Simulation summary

Q: What does r²SCAN with HSE06 band edges give for a Ho contact to Cd<sub>2</sub>SeTe (001) (remark: this method failed a lab check: a barrier's change between two contacts on one III–V crystal; this method failed a lab check: a barrier's change between two nitrides or other such compounds on Si or Ge; 4f levels left out)?
A: The electron barrier is -0.41 eV and the hole barrier is 1.51 eV.